{"formula": "Sn4Ca2Eu", "sg": "Immm", "xc": "DFT (PBEsol)", "a-axis lattice constant [angstrom]": 4.381, "cell length b [angstrom]": 4.635, "unit-cell parameter c [angstrom]": 20.39, "mass density [g/cm^3]": 5.672, "average nearest-neighbor distance [angstrom]": 3.041, "mean Sn–neighbor distance (3 nearest neighbors) [angstrom]": 2.915}
{"formula": "Se(111) surface", "sg": "Pm-3m", "case": "film 16.1 angstroms in thickness", "xc": "DFT (PBEsol)", "work function Φ [eV]": 5.05, "lab value": "Se (gray, P3121): work function = 5.9 eV (listed as electronic, not thermal, work function)"}
{"formula": "ZnNi2Co(100) surface", "sg": "I4/mmm", "case": "film 7.1 angstroms in thickness", "xc": "PBEsol+DMFT", "largest long-lived d-shell local moment in the paramagnetic state [μ_B]": 1.743, "maximum equal-time d-shell moment [μ_B]": 1.893}
{"formula": "NbAlO4", "sg": "P2", "xc": "DSH", "theoretical largest E_g near the Fermi energy [eV]": 7.094, "theoretical energy gap between occupied and unoccupied states [eV]": 7.094}
{"formula": "WO3", "sg": "P-421m", "xc": "DFT (r2SCAN)", "a-axis lattice constant [angstrom]": 7.565, "unit-cell parameter c [angstrom]": 3.898}
{"formula": "Ca2MgAg3", "sg": "P-3m1", "case": "(10-10) surface, 4.3 Å film", "xc": "hybrid DFT (HSE06)", "D(E) averaged from about 0.2 eV below to about 0.2 eV above E_F [states/eV per atom]": 0.369}
{"formula": "Pt3S2Se2Te2", "sg": "Cm", "xc": "HSE06+D3(BJ)", "D(E) averaged from about 0.4 eV below to about 0.4 eV above E_F [states/eV per atom]": 0.172}
{"formula": "PdCoSi", "sg": "P4/nmm", "case": "neutral silicon vacancy (V(Si)), supercell size: 24 atoms, reference: pure elements", "xc": "hybrid DFT (HSE06)", "remark": "doubtful: it includes the strain energy of another functional's geometry", "defect formation enthalpy ΔH_f [eV]": -0.82}